First-principles data

Calculations on TaPt5(010) surface [#65] (5.9 Å slab) with r2SCAN yield a mean NN distance of 2.704 Å, a film thickness measured between the outermost atomic centers of 3.718 Å and a minimum distance between any two atoms of 2.702 Å.
With r2SCAN+rVV10, we obtain for a sheet of Pb2CdO2Cl2 [C2/m] (1 layer) a mean NN distance of 2.358 Å, a separation of the outermost nuclei along the surface normal of 3.752 Å, a unit-cell edge length a of 3.793 Å and a lattice parameter b of 12.29 Å.